Relaxed structures from a DFT study of the aqueous cleavage of the Si-F bond of Si(OH)3-F by OH⁻; 4 further explicit waters

They can include metastable forms and fragments. Learned potentials proposed many of the starting structures.

The reactants' complex (1 F, 12 H, 8 O and 1 Si atoms, charge -1, singlet), relaxed in B3LYP-D4 in a continuum of water:
22
pbc="F F F"
O 0.742 1.687 -0.001
Si -0.662 1.674 -0.726
O -0.855 0.476 -1.841
O -1.975 1.71 0.263
F -0.876 3.039 -1.598
O -0.213 -1.848 1.217
O 0.992 0.397 2.274
O 0.848 -1.621 -1.373
O 2.735 0.217 -0.838
O -2.69 -0.741 1.18
H 1.662 -1.061 -1.255
H -0.27 -0.314 -1.751
H -2.277 0.831 0.612
H 0.247 -1.087 1.65
H 0.42 0.814 2.935
H 0.875 0.946 1.435
H 0.151 -1.864 0.305
H 1.075 -2.308 -2.018
H 3.134 0.629 -1.618
H 1.994 0.843 -0.55
H -1.816 -1.216 1.166
H -3.242 -1.206 0.532

The products' complex (1 F, 12 H, 8 O and 1 Si atoms, charge -1, singlet), relaxed in B3LYP-D4 in a continuum of water:
22
pbc="F F F"
O 2.115 -0.312 -0.696
Si 1.447 1.129 -0.334
O 2.428 2.316 -0.91
O 1.381 1.468 1.259
F 0.575 -2.327 -0.779
O -0.656 0.266 2.519
O -0.964 -0.91 -2.284
O -0.651 -2.284 1.501
O -0.068 1.226 -0.97
O -2.209 1.712 0.712
H 1.531 -1.135 -0.712
H 2.709 2.257 -1.834
H 0.663 1.013 1.784
H -0.651 -0.663 2.178
H -0.402 -1.558 -1.768
H -1.345 0.724 1.985
H -0.206 -2.925 2.075
H -0.163 -2.327 0.629
H -0.399 0.472 -1.538
H -0.668 -0.985 -3.204
H -2.979 1.262 0.333
H -1.487 1.582 0.053

An intermediate (1 F, 12 H, 8 O and 1 Si atoms, charge -1, singlet), relaxed in B3LYP-D4 in a continuum of water:
22
pbc="F F F"
O 1.393 1.496 0.047
Si 1.785 -0.072 0.555
O 0.886 -0.784 -0.753
O 3.224 -0.756 0.015
F 2.652 0.622 1.93
O 0.772 -0.874 1.645
O -1.353 2 0.037
O -1.957 -0.412 1.37
O -1.625 -1.586 -1.154
O -2.275 0.882 -2.37
H 1.801 2.181 0.597
H 1.219 -0.533 -1.625
H 3.985 -0.517 0.564
H 1.018 -0.709 2.566
H -0.377 1.879 -0.001
H -1.654 1.225 0.566
H -1.004 -0.576 1.562
H -2.085 -0.909 0.534
H -1.644 -2.522 -1.398
H -0.665 -1.357 -1
H -1.957 1.373 -1.577
H -2.138 -0.053 -2.109

An intermediate (1 F, 12 H, 8 O and 1 Si atoms, charge -1, singlet), relaxed in B3LYP-D4 in a continuum of water:
22
pbc="F F F"
O 2.186 -0.971 1.764
Si 1.935 -0.468 0.186
O 2.066 -1.535 -1.098
O 1.349 1.044 -0.085
F 3.561 0.048 0.008
O 0.211 -1.236 0.403
O -1.339 -0.043 2.14
O -1.301 -1.32 -1.75
O -1.097 1.805 0.418
O -2.322 1.16 -1.736
H 3.061 -0.731 2.1
H 2.917 -1.471 -1.554
H 0.387 1.302 0.105
H -0.366 -0.845 1.135
H -0.866 0.188 2.954
H -1.288 0.794 1.535
H -0.751 -1.408 -2.544
H -0.354 -1.274 -0.431
H -1.878 1.479 -0.863
H -1.128 2.735 0.684
H -3.274 1.157 -1.559
H -1.709 -0.41 -1.811
